DFT results

With PBEsol, we obtain for a neutral O vacancy (next to 1 Co, 1 Fe and 2 Ni) in CoFeNiO4 in Imma (28-atom cell, from the pure elements) (remark: doubtful) a formation energy of 3.4 eV. Calculations on Ge substituting for Al (site 1 of 3) in Rh6NiAl5 in Cmmm (1 in 15) with PBEsol yield a density of states within about 0.4 eV of the Fermi level of 0.557 states/eV per atom, a spin polarisation near the Fermi level of -21.04 %, a net spin moment of the cell of 1.901 μB and a largest spin moment on one atom of 0.414 μB. With rVV10, we obtain for a sheet of rhombohedral Sb3Se8V in No. 166 (1L) a work function of 5.7 eV. Calculations on the (100) orthorhombic AuLaSiZn2 surface in No. 44 (12.7-Å-thick slab) with BEEF-vdW (remark: doubtful: it includes the strain energy of another functional's geometry) yield a surface energy of 1.1 J/m2. With PET-OMat-S (machine-learned potential), we obtain for tetragonal ordered TaMo0.25W0.75N in No. 107 a shear modulus (Hill average) of 158.1 GPa, a Young's modulus (Hill average) of 405.9 GPa, a highest zone-centre vibration of the computed cell of 608.6 cm⁻¹, an energy of mixing from TaMoN and TaWN in the P4/nmm structure of -1.161 meV/atom, a Poisson's ratio (Hill average) of 0.284 and a longitudinal speed of sound in a polycrystal of 5.787 km/s. With r2SCAN, we obtain for a neutral Zn-on-Ga antisite in ZnGaNO in Pmc21 (32-atom cell) a net spin moment of the cell of 0.926 μB and a largest spin moment on one atom of 0.147 μB. With r2SCAN, we obtain for the (101) surface of Cr2CoB2 in P4/mbm (6.5 Å film) a work function of 4.1 eV. With PBEsol, we obtain for the (100) monoclinic AuLaO3 surface in No. 11 (7.6-Å-thick slab) an electron affinity of 2.6 eV. With LDA, we obtain for tetragonal Nb5Se4 in No. 87 (remark: doubtful: it includes the strain energy of another functional's geometry) a formation energy of -0.8 eV/atom. Calculations on the (110) tetragonal Al2RhTa surface in No. 123 (4.1-Å-thick slab) with r²SCAN+SOC (remark: doubtful) yield a density of states within about 0.2 eV of the Fermi level of 0.596 states/eV per atom. Calculations on the (10-10) trigonal Co3Ru surface in No. 164 (4.4-Å-thick slab) with r2SCAN yield a surface energy of 2.3 J/m2. Calculations on trigonal Se6Sn2Zr in No. 164 with r²SCAN+D3(BJ) yield a lattice constant a of 3.814 Å and a lattice constant c of 18.65 Å.